Computed values

Na atom dissolved interstitially in amorphous Ni50Ta50, initially placed in the largest voids and relaxed, averaged over sites / RPBE on r²SCAN geometries (remark: the same calculation in r2SCAN missed its lab check; a learned potential made the glass; single hops understate the barrier to diffusion) / barrier of the easiest single hop: 1.57 eV
an extra Na atom in amorphous Ni60Nb40, relaxed from the largest voids, mean over sites / RPBE on r²SCAN geometries (remark: the same calculation in r2SCAN missed its lab check; a learned potential made the glass; single hops understate the barrier to diffusion) / barrier of the easiest single hop: 1.96 eV